When the reaction Hf(NMe2)4 → C8H23HfN4* + H* (by C-H scission; Hf(NMe2)4 = tetrakis(dimethylamido)hafnium) at a full inhibitor layer of butanethiol (bound by BuSH → C4H9* + S* + ½ H2; 2.7 per nm²) on bare W(110) (1.48 nm² cell, gas at 10 Pa) is calculated with transition-state theory on r²SCAN+rVV10 (remark: not checked against measurements; assumes that the H is carried off; with estimated vibrations), the lg(r_net / s⁻¹) per site, competing pathways excluded, T = 150 °C is -4.4, the lg(r_net / s⁻¹) per site, competing pathways excluded, T = 250 °C is -4.9 and the lg(r_net / s⁻¹) per site, competing pathways excluded, T = 350 °C is -5.1.

We ran r²SCAN ΔSCF on r²SCAN+rVV10 geometries on a C atom (in C10H25HfN2O; bonded to O and 3 C) of the adsorbed product of the step O-Hf(NEtMe)3* + tBuOH → O-Hf(NEtMe)2(OtBu)* + HNEtMe (earlier: Hf(NEtMe)4 binds at O-H and loses NEtMe as HNEtMe) on α-cristobalite SiO2(101) slab with single (Q3) silanols at a coverage of 4.9 nm⁻² (adsorbed at a surface density of 0.61 × 10¹⁴ per cm²) (remark: its lab check passed, but had no case like this; the product may have lower forms) and found that its C 1s XPS binding energy referred to the vacuum level of the surface before adsorption and calibrated to a single measured peak is 291.78 eV.

We ran transition-state theory on HSE06-D3(BJ)//r²SCAN+rVV10 on the reaction aniline → NHPh* + H* (by N-H scission) on Cu2O(100) with 5.6 bridging OH/nm² (model of native copper oxide) (supercell area 1.43 nm², p_gas = 10 Pa) (remark: r2SCAN+rVV10 missed its lab check on sticking probabilities; the product can fall back, so it assumes a further step that takes 1 s; with estimated vibrations) and found that its lg(r_net / s⁻¹) per site, competing pathways excluded, T = 150 °C is -1.8, its lg(r_net / s⁻¹) per site, competing pathways excluded, T = 250 °C is -4.2, its lg(r_net / s⁻¹) per site, competing pathways excluded, T = 350 °C is -5.7 and its lg(r_net / s⁻¹) per site, competing pathways excluded, T = 450 °C is -6.9.

We ran rev-vdW-DF2 on decomposition of surface-bound SiN to N* and Si* on Si-terminated CoSi2 (111) (remark: not checked against measurements; the surface itself rearranges) and found that its energy change of the surface reaction, each species adsorbed on its own is 0.84 eV.

We ran r²SCAN+rVV10 on F-for-S substitution in a freestanding 1T-phase ZrS2 monolayer (remark: depends on the cell's size; a lower bound, as the guest's own compounds aren't counted; not checked against measurements) and found that its energy of formation when neutral, zirconium-rich, taking fluorine from F2 gas is -4.89 eV and its energy of formation when neutral, sulfur-rich, taking fluorine from F2 gas is -2.29 eV.

We ran binary-encounter-Bethe (BEB) theory on Hartree-Fock orbitals with an ωB97M-V threshold on gaseous 4-FC6H4NH2 (name: 4-fluoroaniline) (remark: not checked against measurements) and found that its electron energy at the ionization cross section maximum is 81 eV.

We ran r²SCAN (VASP) on H interstitial at the (111) intrinsic stacking fault in SiC (#216) (charge state +1) and found that its Q_Bader(H), lowest-energy fault site is 0.1 e, its distance from H to its nearest C neighbour at the most energetically favourable site in the fault is 1.112 Å, its QTAIM charge of H at a site remote from the fault is 0.1 e and its minimum H–C distance far from the fault plane is 1.113 Å.

When one Mo atom on free-standing monolayer 1T-HfSe2 with two Se vacancies, one in each face and as close as they can be is calculated with HSE06+rVV10 on r²SCAN+rVV10 geometries (remark: not checked against measurements; may not be converged; the empty opening is metastable), the activation energy for penetration of the sheet from the site where it lands is 1.05 eV.

We ran r2SCAN on a Zn atom (bonded to 4 O; 3.69 Å from the defect) at an O vacancy holding one H (charge +1; as H on metal; the missing O was bonded to 2 Ga and 1 Zn; nearest metals Ga at 1.8 Å, Zn at 2.1 Å, Ga at 2.3 Å, Zn at 2.9 Å and In at 3.2 Å) in amorphous In-Ga-Zn oxide (In:Ga:Zn = 2:1:2) (remark: not checked against measurements; a learned potential made the glass; without the cell's charged background, about 0.2 eV higher per unit of positive charge; with the core hole its sign may differ) and found that its Zn 1s XPS binding energy shift (initial-state approximation) referenced to the mean of all Zn sites in the defect-free film is 0.16 eV and its Zn 1s binding energy shift without final-state effects, relative to the same atom in the absence of the defect is -0.05 eV.

We ran ωB97M-V//ωB97X-D3(BJ) on the gas-phase dissociative ionization e⁻ + NbCl4(SMe) → NbCl4⁺ + SMe + 2 e⁻ (remark: not checked against measurements) and found that its thermochemical threshold Eth(0 K) is 9.81 eV.

We ran HSE06 on Be on Si's site in diamond cubic Si (Fd-3m) (charge -1, spin 1/2, about C3v symmetry, nucleus: Si with 3 Si at 2.36 Å and 1 Be at 2.37 Å, with the most spin) (remark: probably depends on the cell's size; the isotropic part lacks core polarization) and found that its eigenvalue of A(²⁹Si) closest to zero is -82.7 MHz, its ²⁹Si principal hyperfine coupling constant (intermediate in magnitude) is -82.7 MHz and its ²⁹Si principal hyperfine coupling constant of largest magnitude is -171 MHz.

We ran r²SCAN + Boltzmann transport with a constant mean free path on Hf2S (P63/mmc) (r2SCAN structure) (remark: this method missed its lab check) and found that its single-band carrier concentration at 295 K from the absolute value of the mean RH is 0.610 ×10²² cm⁻³ and its Hall mobility per nanometre of carrier mean free path (T = 295 K) is 4.15 cm²/Vs.